With LAK on r2SCAN geometries, we obtain for an O atom (bonded to 2 In and 1 Ga; 2.67 Å from the defect) at an O vacancy (charge +2; the missing O was bonded to 1 Ga and 3 Zn; nearest metals Zn at 1.8 Å, Ga at 2.0 Å, Zn at 2.8 Å, Zn at 2.8 Å and In at 3.5 Å) in low-density a-InGaZnO₄ (ρ = 5.24 g/cm³) (remark: such values missed their lab check; a learned potential made the glass; includes a lasting rearrangement of the glass) a quadrupole coupling C_Q of ¹⁷O of 5.00 MHz.

With LAK on r2SCAN geometries, we obtain for an O atom (bonded to 2 In and 2 Zn; 3.12 Å from the defect) at interstitial H (charge -1; as H on metal; nearest metals In at 1.8 Å, In at 2.3 Å, Zn at 2.4 Å, Zn at 3.0 Å and Zn at 3.1 Å) in amorphous 2:1:1 indium-gallium-zinc oxide (remark: such values missed their lab check; a learned potential made the glass; usually not the lowest form at this charge) a quadrupole coupling C_Q of ¹⁷O of -3.09 MHz.